At the r²SCAN level, a (110)-oriented slab of Ga₂NP (about 9 Å thick (on the ordered crystal's own axes)) shows an ionization energy of 5.55 eV.
At the r²SCAN level, an Y substitutional on Ir in IrSn in P3̄m1 (1 in 18) shows a cell length a of 3.992 Å, a unit cell dimension c of 5.732 Å, an average distance from the dopant site to its 8 nearest neighbors of 2.960 Å and a change in cell volume per atom of 1.854 %.
According to HSE, CuSiP₂ in I4̄2d (remark: doubtful: it includes the strain energy of another functional's geometry) has a formation energy per atom of -0.09 eV/atom.
According to PET-OMat-S+D3(BJ) (machine-learned potential), a neutral Sc vacancy in ScIn2N3 in Immm (30-atom cell, from the pure elements) has a ΔE_f of 8.43 eV.
At the r²SCAN level, neutral interstitial B in Ta₅NbC₆ in P3̄m1 (48-atom cell) shows a largest atomic shift in the host crystal of 0.475 Å.
According to HSE, a neutral B vacancy (site 4 of 5) in B₅N₂PAs₂ in Cm (30-atom cell, from the pure elements) (remark: doubtful: it includes the strain energy of another functional's geometry) has a ΔE_f of 1.02 eV.
At the LDA level, a sheet of ScTe3 in Cmcm (1 layer) shows a vacuum work function of 4.86 eV.
At the HSE level, the SrAg₂GaS₄ (1 0 0) surface in I4̄2m (6.7 Å film) (remark: doubtful: it includes the strain energy of another functional's geometry) shows a surface energy σ of 0.36 J/m2.
At the HSE12s level, the Zr₂InN (112̄0) surface in R3̄m (4.9 Å film) shows a vacuum work function of 3.50 eV.
At the HSE level, a (100)-oriented slab of Mg₃Si₂ (about 8 Å thick, with Li for the outermost Mg) shows a vacuum work function of 3.64 eV.
At the DD-r²SCANH level, ordered Mg₀.₄Cd₀.₄Hg₀.₂Te in C2 shows a calculated largest eigenvalue gap in the neighborhood of the Fermi level of 2.278 eV and a calculated E_gap (HOMO-LUMO) of 2.278 eV.
At the HSE level, Pt₃Ag in I4/mmm shows a N(E) within ~0.4 eV of E_F of 0.813 states/eV per atom.
At the MS-PBEl level, a neutral Ba interstitial in Ba₂Al in I4/mmm (27-atom cell) shows a N(E) within ~0.4 eV of E_F of 0.867 states/eV per atom.
At the BLYP+D3 level, a Ba substitutional on Rb in Rb₂LiAlH₆ in Fm3̄m (1 in 8) (remark: doubtful) shows a total magnetization of the cell of 0.373 μ_B and a largest local spin magnetic moment μ_spin of 0.021 μ_B.
At the r²SCAN+D4 level, the La₆P₅S (0 1 0) surface in C2/m (6.3 Å film) shows a vacuum work function of 3.12 eV.
According to r²SCAN+SOC, Bi substituting for Ge (next to 5 Ge, 2 Nb and 3 Ta) in TaNb2Ge6 in C222 (4.17% Bi) has a N(E) within ~0.4 eV of E_F of 0.331 states/eV per atom.